Calculated properties

- Ir thermal ALD on Ir(211) with Ir(C2H4)2(acac) as precursor and HCOOH as co-reactant, doses: 10 Pa for 2 s then 100 Pa for 10 s, with 5 s purges, acac: acetylacetonate: a mean-field microkinetic model on rev-vdW-DF2 (worse than guessing on published processes) (remark: this model missed its lab check; every site acts as a step edge in the model; the model has no sink for the precursor's carbon, so any that stays limits growth; no growth of Ir, with solid C favoured; that may be false, as this functional puts deposition too far uphill) net Ir growth per cycle (100 °C) 0.00 atoms/nm², net Ir growth per cycle (200 °C) 0.13 atoms/nm²